Calculated properties

r2SCAN+U+SOC run on Ba2Ni3O8 (C2/m), electrons as charge carriers (remark: The undoped crystal's own electrons and holes change the coefficient by 10 μV/K or more up to 10¹⁸ per cm³ at 600 K and up to 10¹⁹ at 900 K, and the second set's often at heavier doping and lower temperature too. Those values hang on the gap, and on giving electrons and holes the same relaxation time. HSE06 gives these bands a gap of 2.23 eV) finished: Seebeck coefficient at 600 K and a carrier concentration of 1e+18 cm⁻³ = -782 μV K⁻¹, Seebeck coefficient at 600 K and a carrier concentration of 1e+19 cm⁻³ = -611 μV K⁻¹, Seebeck coefficient at 600 K and a carrier concentration of 1e+20 cm⁻³ = -413 μV K⁻¹, Seebeck coefficient at 600 K and a carrier concentration of 1e+21 cm⁻³ = -221 μV K⁻¹